First-principles data

At the PBEsol ΔSCF on r2SCAN+rVV10 geometries level, a surface Mo atom (bonded to 2 O and 10 Mo, and to O of the adsorbate; 1.1 Å below the adsorbate-free surface's top heavy atom) beside intact adsorbed EtOH on 0.5 ML O(3-fold hollow)/Mo(110)-(2×1) (areal coverage of 0.89 per square nanometer) shows a Mo 3d5/2 binding energy (referenced to the Fermi level, calibrated to one measured line) of 228.33 eV and a binding energy offset of the molybdenum 3d5/2 photoemission peak from the substrate's own peak of 0.43 eV.